First-principles data

With r2SCAN+U shifted to the HSE06 gap, we obtain for tavorite LiCrPO₄F a long-wavelength index of refraction of 1.71, an electronic dielectric constant of 2.91, a real refractive index (589 nm) of 1.73, a birefringence Δn at long wavelengths of 0.078, a birefringence at a wavelength of 589 nm of 0.086 and an Abbe value of 45. With DFT-r2SCAN, we obtain for ZrRhPtZn (I-4m2) a number of electrons in occupied 4d states per Zr atom of 3.1, a DOS-weighted average of E − EF over occupied Zr 4d states of -3.16 eV, a number of electrons in occupied 4d states per Rh atom of 8.5, a DOS-weighted average of E − EF over occupied Rh 4d states of -2.63 eV, a number of electrons in occupied 5d states per Pt atom of 9.0 and a DOS-weighted average of E − EF over occupied Pt 5d states of -3.96 eV. With r2SCAN+rVV10, we obtain for YLaRb₂S₄ (#10) an average Bader volume of Rb of 27.9 Å3, an average Bader volume of La of 21.1 Å3, an average Bader volume of Y of 15.0 Å3 and an average Bader volume of S of 34.4 Å3. Calculations on InCuPd₂ (#123) with DFT-r2SCAN yield a ρλ along the worst axis of 22.3 ×10⁻¹⁶ Ω m².